Computed values

- bare Mo(110), reaction [O]* + Mo(CO)6 → [O]Mo(CO)5* + CO at a full inhibitor layer of CF3COOH (bound by CF3COOH → C2OF3* + O* + ½ H2; 3.9 per nm²), less one molecule per cell,, 1.54 nm² cell, gas at 10 Pa: transition-state theory on rev-vdW-DF2//r2SCAN+rVV10 (remark: not checked against measurements; no saddle was found; the products lie above the transition state; with estimated vibrations) log10(net TOF / s⁻¹) at 150 °C, without competing reactions -7.0, log10(net TOF / s⁻¹) at 250 °C, without competing reactions -5.4, log10(net TOF / s⁻¹) at 350 °C, without competing reactions -4.8
- rutile germanium dioxide (P4_2/mnm), substitutional Ce on the Ge site: DFT-r2SCAN unpaired electron count at charge +1 1, unpaired electron count at charge 0 0.0
- V_O defect in a stack of a-Ta2O5 sandwiched between TiN(001) electrodes, with added O at an areal density of 5.2 nm⁻², in a-Ta2O5, 4.2 Å from the outermost atomic plane of the electrode at interface 2, coordinated by 2 Ta, 8.6×10¹³ cm⁻²: DFT-HSE06 (remark: one site in one model; only metastable here; not checked against measurements) defect formation energy for electrons exchanged with the electrode Fermi level, with respect to O2 molecules 5.78 eV, ΔE_scav for this O taking an inner N site of the electrode, with the N displaced towards or into the interface, negative if favorable 6.00 eV, scavenging energy for moving this site's O into an existing N vacancy in the electrode (negative = favourable) 1.51 eV, relocation energy of oxygen from this site to the nearest interface (negative if favorable) 3.04 eV
- gas-phase reaction HfBr2 → HfBr + Br: PBE0-D3(BJ) Hf-Br bond distance to the departing ligand in the reactant complex 2.460 angstrom, total Wiberg-Mayer bond order to the dissociating ligand 1.04, k_rel (relaxed force constant) of the bond undergoing dissociation 204 N/m, QTAIM charge of the leaving ligand in the reactant -0.66 e, bond snapping energy (electronic, unrelaxed fragments) 476 kJ/mol
- clean ruthenium (0001) surface, reaction Hf(MeCp)2Me(OMe) → C14H19HfO* + H* (by C-H scission; Hf(MeCp)2Me(OMe) = methoxo(methyl)bis(methylcyclopentadienyl)hafnium) at a full inhibitor layer of acetylacetone (enol) (bound by Hacac → C5H7O2* + ½ H2; 2.5 per nm²), surface cell area 1.57 nm²: optB88-vdW//r2SCAN+rVV10 (remark: not checked against measurements) ETS relative to the separated reactants 0.78 eV, barrier height measured from the adsorbed state 1.98 eV, transition-state energy difference between the inhibited and uninhibited surfaces (inhibited − uninhibited, each at its best site) 2.35 eV, energy change of reaction from isolated reactants to adsorbed products 0.51 eV
- tantalum disilicide (P6_222), platinum on the tantalum sublattice at the (0001) stacking fault, R = 1/6[2-1-10]: DFT-r2SCAN (remark: not checked against measurements) segregation energy at the site closest to the fault plane (negative = bound) 0.187 eV, E_seg at the most stable site near the fault, negative for binding -0.490 eV, change in fault energy per 1% of sites, estimated for a dilute random solid solution -4.1 mJ/m²
- an O vacancy in a stack of amorphous Al2O3 between Pt(111) electrodes, 2.2 Å from the electrode's outer plane at interface 2, at a site bonded to 2 Al + 1 Pt, 9.9×10¹³ per cm²: LAK (remark: one site in one model; run without spin) number of electrons the electrode gains from the defect, from Bader analysis 1.17
- InGaZnO4 with an amorphous structure, O atom (bonded to 1 In, 1 Ga and 1 Zn; to 1 In, 1 Ga and 2 Zn without the defect; 3.89 Å from the defect) at an O vacancy holding one H (charge -1; as H on metal; the missing O was bonded to 1 In, 1 Ga and 2 Zn; nearest metals Zn at 1.9 Å, Zn at 2.1 Å, In at 2.7 Å, Ga at 2.7 Å and Zn at 3.1 Å): DFT-r2SCAN (remark: not checked against measurements; a learned potential made the glass; metals trap two of the electrons, and in HSE06 such forms are almost never as stable as charge +1; without the cell's charged background, about 0.2 eV higher per unit of positive charge; with the core hole its sign may differ) initial-state chemical shift of the O 1s binding energy from its mean in the defect-free film -0.52 eV, initial-state oxygen 1s core-electron binding energy minus that of the same atom without the defect -0.39 eV
- the gas-phase dissociative electron attachment e⁻ + CdCl2 → CdCl⁻ + Cl: CCSD(T)//ωB97X-D3(BJ) (remark: not checked against measurements) thermochemical threshold Eth(0 K) 1.48 eV
- copper–cesium neutral-atom pair in isolation, lowest-energy electronic solution found, head-on encounter, energy as ECM: scalar-relativistic ωB97M-V (remark: not checked against measurements) minimum approach distance at an energy of 1000 eV 0.642 angstrom, minimum approach distance at an energy of 3000 eV 0.4588 angstrom
- molecular O2 interstitial defect in amorphous InZnO (In/Zn = 5/1), mean over sites next to voids: DFT-r2SCAN (remark: a learned potential made the glass; not checked against measurements, and a related check on crystals missed) (0/2-) thermodynamic transition level below the conduction band edge 0.01 eV, (0/-) thermodynamic transition level below the conduction band edge 0.19 eV, (-/2-) thermodynamic transition level below the conduction band edge -0.15 eV
- O vacancy near the interface of SiO2 on the polar faces of 4H-SiC, 4H-SiC(000-1)/a-SiO2, C face, interface 2, 5.3 Å into a-SiO2, site coordinated by 2 Si: DFT-HSE06 (remark: one site in one model; this method missed its lab check) position of the +2/0 charge transition level relative to the valence-band maximum of 4H-SiC 0.47 eV, +2/0 transition level below the CBM of 4H-SiC 2.67 eV, defect level (+2/0) above EV of a-SiO2 2.62 eV, thermodynamic transition level (+2/0), energy below the conduction band minimum of amorphous SiO2 4.85 eV